DFT results

tetragonal BiOI [P4/nmm], gap: own, wavelength: 450, thickness: 500 / r²SCAN+rVV10 with independent particles and r²SCAN+rVV10's gap, where absorption reaches 1 per μm (remark: by direct transitions alone, 0.53 eV above the indirect gap) / threshold energy hν for an absorption coefficient of 1 per micron: 2.43 eV
tetragonal GdRh2B2C [I4/mmm] / r2SCAN meta-GGA / max. atomic moment: 6.97 Bohr magnetons / magnetic polarization J: 1.10 T / modulus of the electron spin polarization P(E_F): 2 % / energetic preference for ferromagnetism over the lowest-lying alternative ordering: 2 meV per magnetic atom
monoclinic ordered NaSn0.5Si0.5 [C2/c] / r2SCAN meta-GGA / average volume per atom: 27.0 Å3/atom
tetragonal Mn5Ir3N [P4/mmm] / r2SCAN meta-GGA / max. atomic moment: 3.14 Bohr magnetons / magnetic polarization J: 0.00 T / modulus of the electron spin polarization P(E_F): 0.0 % / energetic preference for ferromagnetism over the lowest-lying alternative ordering: -343 meV per magnetic atom
rhombohedral Ba2PbTeO6 [R-3] / r²SCAN+rVV10 / formation enthalpy: -2.18 eV per atom
hexagonal YFeCo4 [P6/mmm] / r2SCAN meta-GGA / net magnetization: 1.49 μB per atom
ErMo2Ga4 [I4/mmm] / r2SCAN meta-GGA (remark: 4f moments left out) / net magnetization: 0.00 μB per atom
monoclinic BaReO3Cl3 [Cm] / a learned potential, harmonic, on a structure that the potential relaxed and DFT didn't / lowest Γ-point optical phonon frequency from a machine-learned potential (negative if imaginary): 25 cm^-1 / highest zone-centre mode wavenumber from an ML force field neglecting LO/TO splitting: 975 cm^-1 / lowest cell-doubling zone-boundary phonon frequency (MLIP, imaginary modes shown as negative): 8 cm^-1 / most negative phonon frequency (MLIP, 0 if no imaginary modes): 0 cm^-1 / MLIP maximum phonon frequency: 989 cm^-1 / MLIP-predicted mean phonon wavenumber: 274 cm^-1
Ra3Ni3O8 [P-3m1] / r²SCAN+U / net magnetization: 0.43 μB per atom
CaCu5-type LaCu5, element: H / r2SCAN meta-GGA / calculated band gap after filling with hydrogen: 0.00 eV
monoclinic CuMnOF2 [C2] / r²SCAN+rVV10 / max. atomic moment: 3.96 Bohr magnetons / magnetic polarization J: 0.75 T / energetic preference for ferromagnetism over the lowest-lying alternative ordering: 25 meV per magnetic atom
Na4Ti3O8 [F222] / r2SCAN meta-GGA / formation enthalpy: -2.73 eV per atom